Computed values

When an isolated Co adatom on θ-TaN (0001) whose next N sites are all taken by NH is calculated with transition-state theory on r2SCAN+rVV10 with rev-vdW-DF2's prefactor (remark: this method missed its lab check on barriers; the search for paths was incomplete; the program warned about an electronic state; the slab's magnetism may be an artefact; an idealized termination), the hopping rate per path in the easiest direction at 25 °C is 1.3e-05 s⁻¹, the hopping rate per path in the easiest direction at 100 °C is 0.049 s⁻¹, the hopping rate per path in the easiest direction at 250 °C is 620 s⁻¹ and the hopping rate per path in the easiest direction at 400 °C is 120000 s⁻¹.

We ran transition-state theory on r2SCAN+rVV10 on a lead adatom on tungsten (110) (remark: this method missed its lab check on barriers) and found that its hopping rate per path in the easiest direction at 25 °C is 3.5e+06 s⁻¹, its hopping rate per path in the easiest direction at 100 °C is 4.7e+07 s⁻¹, its hopping rate per path in the easiest direction at 250 °C is 8.7e+08 s⁻¹ and its hopping rate per path in the easiest direction at 400 °C is 4.4e+09 s⁻¹.

We ran transition-state theory on RPBE with PBEsol's prefactor on a single Ta adatom on Pt(111) under 3% of biaxial tension (remark: not checked against measurements) and found that its hopping rate per path in the easiest direction at 25 °C is 1.9e+06 s⁻¹, its hopping rate per path in the easiest direction at 100 °C is 3.4e+07 s⁻¹, its hopping rate per path in the easiest direction at 250 °C is 9.2e+08 s⁻¹ and its hopping rate per path in the easiest direction at 400 °C is 5.8e+09 s⁻¹.

We ran transition-state theory on r2SCAN+rVV10 on an isolated Ni adatom on Ru(0001) under 3% biaxial tensile strain (remark: not checked against measurements) and found that its hopping rate per path in the easiest direction at 25 °C is 2.5e+06 s⁻¹, its hopping rate per path in the easiest direction at 100 °C is 4.5e+07 s⁻¹, its hopping rate per path in the easiest direction at 250 °C is 1.2e+09 s⁻¹ and its hopping rate per path in the easiest direction at 400 °C is 7.2e+09 s⁻¹.